Calculations on a single gas-phase pair of neutral P and Zn atoms (lowest electronic state found, head-on collision, by centre-of-mass energy) with scalar-relativistic MP2 (remark: not checked against measurements) yield a minimum internuclear distance at a collision energy of 1000 eV of 0.4775 Å and a minimum internuclear distance at a collision energy of 3000 eV of 0.319 Å. With scalar-relativistic ωB97M-V, we obtain for an isolated pair of neutral S and Sn atoms (lowest electronic state found, head-on collision, by centre-of-mass energy) (remark: not checked against measurements) a minimum internuclear distance at a collision energy of 1 eV of 1.706 Å, a minimum internuclear distance at a collision energy of 3 eV of 1.655 Å, a minimum internuclear distance at a collision energy of 10 eV of 1.530 Å, a minimum internuclear distance at a collision energy of 30 eV of 1.334 Å, a minimum internuclear distance at a collision energy of 100 eV of 1.053 Å and a minimum internuclear distance at a collision energy of 300 eV of 0.808 Å. With scalar-relativistic Hartree-Fock, we obtain for an isolated pair of neutral P and Br atoms (lowest electronic state found, head-on collision, by centre-of-mass energy) (remark: not checked against measurements) a minimum internuclear distance at a collision energy of 1 eV of 1.783 Å, a minimum internuclear distance at a collision energy of 3 eV of 1.687 Å, a minimum internuclear distance at a collision energy of 10 eV of 1.511 Å, a minimum internuclear distance at a collision energy of 30 eV of 1.294 Å, a minimum internuclear distance at a collision energy of 100 eV of 1.007 Å and a minimum internuclear distance at a collision energy of 300 eV of 0.737 Å. Calculations on a single gas-phase pair of neutral Ni and Au atoms (lowest electronic state found, head-on collision, by centre-of-mass energy) with scalar-relativistic PBE0 (remark: not checked against measurements) yield a minimum internuclear distance at a collision energy of 1 eV of 1.843 Å, a minimum internuclear distance at a collision energy of 3 eV of 1.753 Å, a minimum internuclear distance at a collision energy of 10 eV of 1.582 Å, a minimum internuclear distance at a collision energy of 30 eV of 1.369 Å, a minimum internuclear distance at a collision energy of 100 eV of 1.108 Å and a minimum internuclear distance at a collision energy of 300 eV of 0.877 Å.